Simulation summary

Crystal & Case & Theory & Calculated CBM − VBM energy difference with spin-orbit interaction (negative for overlap) [eV] \\
\hline
CdI2-type hafnium(IV) selenide & temperature: 300, doping: 20 & r2SCAN's bands with HSE06's correction to the gap (with spin-orbit coupling) & 0.99 \\